MgO, substitutional Cd impurity at the Mg site, charge +1, spin 1/2, about D2h symmetry, nucleus: O with 5 Mg at 2.09 to 2.15 Å and 1 Cd at 2.17 Å, 3.04 Å from the atom with the most spin, mean of 2 alike by HSE06 => principal ¹⁷O hyperfine value (smallest in size) 6.89 MHz, principal ¹⁷O hyperfine value (middle in size) 7.07 MHz, principal ¹⁷O hyperfine value (largest in size) -73.3 MHz, core-polarization part of the isotropic ¹⁷O hyperfine coupling 22.6 MHz
monoclinic HfO2 (P21/c), Si on Hf's site next to Ti on Hf's site, charge +1, spin 1/2, about C1 symmetry, nucleus: O with 1 Si at 1.77 Å and 2 Hf at 2.35 to 2.50 Å, with the most spin by HSE06 (remark: a lower, rearranged state exists) => principal ¹⁷O hyperfine value (smallest in size) 16.8 MHz, principal ¹⁷O hyperfine value (middle in size) 17.0 MHz, principal ¹⁷O hyperfine value (largest in size) -218 MHz, core-polarization part of the isotropic ¹⁷O hyperfine coupling 67.3 MHz
m-ZrO₂, complex formed by a substitutional Y impurity at the Zr site and a substitutional Ti impurity at the Zr site, charge 0, spin 1/2, about C1 symmetry, nucleus: O with 1 Ti at 2.07 Å and 3 Zr at 2.19 to 2.48 Å, 2.66 Å from the atom with the most spin by HSE06 (remark: a lower, rearranged state exists) => principal ¹⁷O hyperfine value (smallest in size) -0.05 MHz, principal ¹⁷O hyperfine value (middle in size) -0.36 MHz, principal ¹⁷O hyperfine value (largest in size) -13.4 MHz, core-polarization part of the isotropic ¹⁷O hyperfine coupling 3.50 MHz
α-Al2O3 (R-3c), Ge on Al's site next to La on Al's site, charge 0, spin 1/2, about C1 symmetry, nucleus: O with 3 Al at 1.87 to 2.00 Å and 1 Ge at 2.15 Å, 2.15 Å from the atom with the most spin by HSE06 (remark: this charge is never the stable one) => principal ¹⁷O hyperfine value (smallest in size) -36.8 MHz, principal ¹⁷O hyperfine value (middle in size) -36.9 MHz, principal ¹⁷O hyperfine value (largest in size) -63.9 MHz, core-polarization part of the isotropic ¹⁷O hyperfine coupling 6.66 MHz
HfSiO4 (I41/amd), Si on Hf's site next to a vacancy of O, charge +1, spin 1/2, about Cs symmetry, nucleus: O with 2 Si at 1.65 to 1.98 Å and 1 Hf at 2.25 Å, 3.98 Å from the atom with the most spin by HSE06 (remark: this charge is never the stable one) => principal ¹⁷O hyperfine value (smallest in size) -5.23 MHz, principal ¹⁷O hyperfine value (middle in size) -5.37 MHz, principal ¹⁷O hyperfine value (largest in size) -8.32 MHz, core-polarization part of the isotropic ¹⁷O hyperfine coupling 0.53 MHz
ordered Hf₀.₅Zr₀.₅O₂ (Pc, no. 7), complex formed by a substitutional W impurity at the Hf site and a substitutional Al impurity at the Zr site, polar orthorhombic phase, Hf and Zr in alternate (001) planes, charge -3, spin 1, about C1 symmetry, nucleus: O with 1 Hf at 2.10 Å, 1 W at 2.11 Å and 2 Zr at 2.14 to 2.20 Å, 2.11 Å from the atom with the most spin by HSE06 => principal ¹⁷O hyperfine value (smallest in size) -0.49 MHz, principal ¹⁷O hyperfine value (middle in size) -3.95 MHz, principal ¹⁷O hyperfine value (largest in size) 6.01 MHz, core-polarization part of the isotropic ¹⁷O hyperfine coupling 1.39 MHz
ZrSiO₄ (I4₁/amd, no. 141), complex formed by H at an interstitial site and a substitutional Al impurity at the Si site, charge -1, spin 1/2, about C1 symmetry, nucleus: O with 1 Si at 1.60 Å and 2 Zr at 2.19 to 2.20 Å, 2.19 Å from the atom with the most spin by HSE06 (remark: this charge is never the stable one) => principal ¹⁷O hyperfine value (smallest in size) 1.32 MHz, principal ¹⁷O hyperfine value (middle in size) 7.38 MHz, principal ¹⁷O hyperfine value (largest in size) 7.83 MHz, core-polarization part of the isotropic ¹⁷O hyperfine coupling 0.80 MHz
A-La₂O₃, complex formed by an O self-interstitial and a substitutional Al impurity at the La site, charge +1, spin 1/2, about C1 symmetry, nucleus: O with 4 La at 2.36 to 2.41 Å and 1 O at 2.71 Å, 2.71 Å from the atom with the most spin by HSE06 => principal ¹⁷O hyperfine value (smallest in size) -0.50 MHz, principal ¹⁷O hyperfine value (middle in size) -0.58 MHz, principal ¹⁷O hyperfine value (largest in size) -18.6 MHz, core-polarization part of the isotropic ¹⁷O hyperfine coupling 5.02 MHz